DFT results

Calculations on TiPt2Al (P4/mmm, no. 123) (-3% (001) biaxial strain, out-of-plane dimension fixed) with EAM (force field) (remark: doubtful: it relaxed to a cell whose proportions differ from the given one's by over 8%) yield a strain-induced change in total energy of 38.06 meV/atom and an average in-plane normal stress (+ tensile, − compressive) of -14.12 GPa.